{"formula": "KTiS2", "sg": "R3m", "xc": "DFT (r2SCAN)", "average QTAIM atomic volume of K [Å³]": 19.8, "average QTAIM atomic volume of Ti [Å³]": 9.9, "average QTAIM atomic volume of S [Å³]": 27.2}